Simulation summary

compound	symmetry	system	functional	remark	result
Pd2AgZn6	P-62m, hexagonal	(10-10) surface, 6.4 Å thick film	DFT (PBEsol)	-	surface energy per unit area 1.32 J/m2
RbSc5Se8	C2/m, monoclinic	-	DFT (PBEsol)	doubtful	electron effective mass m* 0.73 m_e
Fe2AlB2	P4/mbm, tetragonal	(101) surface, 8.8 Å thick film	DFT (PBEsol)	-	mean nearest-neighbour (NN) spacing 1.969 Å; slab thickness d between the centres of the outermost atoms 8.041 Å; minimum interatomic distance 1.737 Å
LaAlS3	R-3c, rhombohedral	-	WC	doubtful: the cell is unstable against strain in DFT	elastic modulus C44 18.94 GPa; Poisson's ratio (Hill) 0.365; polycrystalline P-wave velocity 5.344 km/s; aggregate shear-wave velocity VS 2.463 km/s; θD from elastic constants 302.8 K
CaCu2Ge	P63/mmc	-	r2SCAN meta-GGA	-	cell parameter a 4.150 Å; cell length c 9.869 Å; crystallographic density Dx 5.411 g/cm^3; mean nearest-neighbour (NN) spacing 2.565 Å; minimum interatomic distance 2.441 Å
Zr2MoAu	P4/mmm, tetragonal	(110) surface, 7.2 Å thick film	DFT (PBEsol)	-	surface energy per unit area 1.94 J/m2
MgCd2Hg2S5	Imm2, orthorhombic	-	HSE03	-	calculated largest Eg near the Fermi energy 1.353 eV; calculated occupied-unoccupied gap 1.353 eV
SrAu2Sn2	P2_1/m, monoclinic	(010) surface, 9.2 Å thick film	HSEsol	doubtful: it includes the strain energy of another functional's geometry	surface energy per unit area 0.77 J/m2
CuGa2AsSe2	I-4m2, tetragonal	Ge incorporated on the As sublattice, site fraction 1/9	r2SCAN meta-GGA	-	ΔE_sub 0.96 eV
ordered Co2Si0.75Ge0.25	Pm, monoclinic	-	r2SCAN meta-GGA	doubtful	average volume per atom 10.7 Å³ per atom
A15 Nb3Ir	-	Lu incorporated on the Nb sublattice, 8.33% Lu-doped	SCAN	-	N(E) within ~0.4 eV of EF 0.605 states/eV per atom
BaAgBi	P-6m2, hexagonal	neutral Kr at an interstitial site, 24-atom cell, chemical potentials of the pure elements	r2SCAN meta-GGA	-	defect formation energy 2.39 eV
BaCaRu3O10	Cm, monoclinic	-	HSE06 hybrid DFT	doubtful	net spin moment 0.13 μB per atom
MgCdZn6S8	P-42m	neutral Zn vacancy (site 1 of 3), 32-atom cell	r2SCAN meta-GGA	-	average displacement of first-nearest-neighbor atoms away from the defect site 0.215 Å; maximum displacement of a host atom from its unrelaxed position 0.217 Å
Ti4Ru5Ge	P4/mmm, tetragonal	(110) surface, 8.6 Å thick film	HISS	-	calculated E_gap 0.00 eV
Cr2Rh5	-	slab cut parallel to the (001) plane, approximately 10 Å in thickness, {11-23}-oriented in the parent hexagonal frame, gold in place of the outermost rhodium	DFT (PBEsol)	doubtful	WF 4.70 eV
YPtGa4	Cmcm	(110) surface, 12.2 Å film	optB88-vdW	doubtful: it includes the strain energy of another functional's geometry	surface energy per unit area 1.17 J/m2
Ru4FeGa5	P4/mmm	(110) surface, 8.4 Å film	N12	-	net spin moment 0.21 μB per atom
K2NaSbO4	I-4, tetragonal	-	MACE-MPA-0+D3(BJ) (machine-learned potential)	without LO-TO splitting	maximum zone-center phonon frequency (no LO-TO splitting) 715 cm-1
ordered Hg0.6Zn0.4Te	C2, monoclinic	Cd incorporated on the Hg sublattice (site 2 of 2), site fraction 1/9	MACE-MPA-0 (machine-learned potential)	-	ΔE_sub -0.61 eV
BaLaAgS3	Cmcm, orthorhombic	Se incorporated on the S sublattice (5-fold site), site fraction 1/18	PET-OMAD-S (machine-learned potential)	-	ΔE_sub 0.15 eV
AuIn	P6_3/mmc, hexagonal	(10-10) surface, 3.7 Å thick film	HSE06 hybrid DFT	doubtful: it includes the strain energy of another functional's geometry	surface energy per unit area 0.61 J/m2
BaCuSn	C2/m	-	optB86b-vdW	doubtful: it includes the strain energy of another functional's geometry	ΔHf -0.44 eV atom⁻¹
FrNa2AsS4	I-42m, tetragonal	(100) surface, 10.8 Å thick film	r²SCAN+D3(BJ)	-	ionisation energy 5.69 eV
ordered In0.5Al0.5Te	R3m, rhombohedral	(11-20) surface, 10.1 Å thick film	DFT-LDA	-	E_vac − E_CBM 4.59 eV
CoFe3PtNi3	Cm	-	HISS	-	net spin moment 1.76 μB per atom
Fe2PtAu	-	slab cut parallel to the (110) plane, thickness ~8 Å, Ag replacing the outermost Au atoms	r2SCAN meta-GGA	-	calculated E_gap 0.00 eV
Ga4TeSeS2	Pm, monoclinic	2D slab, 3 layers thick	HSE06+D3	-	calculated E_gap 1.88 eV
Hf3ZrS5Se3	P3m1, trigonal	vanadium incorporated on the Hf sublattice (site 2 of 3), site fraction 1/9	MS1	-	net magnetic moment of the simulation cell (spin only) 1.035 Bohr magnetons; maximum local spin moment 1.235 Bohr magnetons
MgFe2	P6_3/mmc, hexagonal	neutral missing Fe atom (site 2 of 2), 36-atom simulation cell, Mg-rich chemical potentials	DFT-LDA	doubtful: it includes the strain energy of another functional's geometry	defect formation energy 2.25 eV
LiGaPb2O6	P-31m, trigonal	(10-10) surface, 18.7 Å thick film	r2SCAN meta-GGA	-	calculated E_gap 0.35 eV
TiVO4	I4_1md, tetragonal	-	HSE06 hybrid DFT	-	maximum local spin moment 0.990 Bohr magnetons